First-principles data

* Pd4AuBi intermetallic [C2/m, no. 12]: r2SCAN meta-GGA Pd–Au nearest-neighbor distance 2.81 Å, Pd–Bi nearest-neighbor distance 2.84 Å
* V6Mo5Ni [Immm]: r2SCAN meta-GGA V–Mo nearest-neighbor distance 2.58 Å, V–Ni nearest-neighbor distance 2.64 Å
* CsK4AuBi2 intermetallic [P63/mmc, no. 194]: r2SCAN+rVV10 Au–Bi nearest-neighbor distance 2.74 Å, K–Bi nearest-neighbor distance 3.51 Å, Cs–Au nearest-neighbor distance 3.52 Å
* MnFeIrSi (manganese iron iridium silicide) [F-43m, no. 216]: r2SCAN meta-GGA Fe–Si nearest-neighbor distance 2.52 Å, Mn–Fe nearest-neighbor distance 2.52 Å, Mn–Ir nearest-neighbor distance 2.52 Å
* Fe2Pd3Pt3 intermetallic [Pmmm, no. 47]: r2SCAN meta-GGA nearest-neighbour spacing d(Pd–Pd) 2.72 Å, Fe–Pt nearest-neighbor distance 2.73 Å, Pd–Pt nearest-neighbor distance 2.73 Å
* Bi2SbTe [R-3m, no. 166]: r2SCAN+rVV10 Bi–Sb nearest-neighbor distance 3.14 Å, Bi–Te nearest-neighbor distance 3.23 Å
* Mg3Au4Zn2 [C2/m]: r2SCAN meta-GGA Au–Zn nearest-neighbor distance 2.71 Å, Mg–Au nearest-neighbor distance 2.71 Å
* (NO)(IF5)(NO3) [P-1, no. 2]: r2SCAN+rVV10 N–O nearest-neighbor distance 1.09 Å, I–F nearest-neighbor distance 1.84 Å
* Ra2BiNbO6 (radium bismuth niobium oxide) [R-3, no. 148]: r2SCAN meta-GGA Nb–O nearest-neighbor distance 2.00 Å, Bi–O nearest-neighbor distance 2.35 Å, Ra–O nearest-neighbor distance 2.95 Å
* Sr8Co8O23 (strontium cobalt oxide) [Fmm2, no. 42]: r2SCAN+U Co–O nearest-neighbor distance 1.77 Å, Sr–O nearest-neighbor distance 2.54 Å
* ZnVMoO4 (zinc vanadium molybdenum oxide) [C2/c, no. 15]: r2SCAN+U Zn–O nearest-neighbor distance 1.97 Å, V–O nearest-neighbor distance 2.01 Å, Mo–O nearest-neighbor distance 2.12 Å
* PbMgMn2Cl8 (lead magnesium manganese chloride) [P2/m, no. 10]: r2SCAN+U+rVV10 Mg–Cl nearest-neighbor distance 2.48 Å, Mn–Cl nearest-neighbor distance 2.54 Å, Pb–Cl nearest-neighbor distance 2.83 Å
* Ti5B2Sb [I4/mcm]: r2SCAN meta-GGA nearest-neighbour spacing d(B–B) 1.95 Å, Ti–B nearest-neighbor distance 2.34 Å, Ti–Sb nearest-neighbor distance 2.76 Å
* Ag2Ga3 intermetallic [P-3m1, no. 164]: r2SCAN meta-GGA Ag–Ga nearest-neighbor distance 2.65 Å
* C13H9Cl2N5OS2 [P-1]: r2SCAN+rVV10 C–H nearest-neighbor distance 1.08 Å, C–O nearest-neighbor distance 1.21 Å, C–N nearest-neighbor distance 1.30 Å, nearest-neighbour spacing d(C–C) 1.38 Å, C–Cl nearest-neighbor distance 1.73 Å, C–S nearest-neighbor distance 1.73 Å
* C11H12ClN [P21]: r2SCAN+rVV10 H–N nearest-neighbor distance 1.04 Å, C–H nearest-neighbor distance 1.08 Å, nearest-neighbour spacing d(C–C) 1.37 Å, H–Cl nearest-neighbor distance 2.13 Å